First-principles data

formula, symmetry, functional, result
rhombohedral MgSi2C2, "R-3m, no. 166", DD-r²SCANH, calculated energy gap 1.09 eV
tetragonal Sr2Ba2GeTe2, "I-4, no. 82", HSE06 hybrid DFT, calculated energy gap 1.25 eV
kyawthuite (bismuth antimonate), -, r2SCAN meta-GGA, volumetric mass density 8.31 g/cm^3; formation energy with respect to competing phases -73 meV per atom; energy of cohesion 4.21 eV per atom
SnGeSi2H4, Pm, HSE06 hybrid DFT, calculated min. direct gap 1.81 eV; calculated Eg (with SOC) 1.78 eV